DFT results

Within r2SCAN meta-GGA, an In atom (bonded to 5 O at 2.04 to 2.39 Å) in melt-quenched amorphous InGaZnO4 (quench rate 270 K/ps) (defect-free quenched configuration #2) (remark: such values missed their lab check, which had only other elements; a learned potential made the glass) is found to have a quadrupole coupling C_Q of ¹¹⁵In of 188 MHz and a field-gradient asymmetry η of 0.41.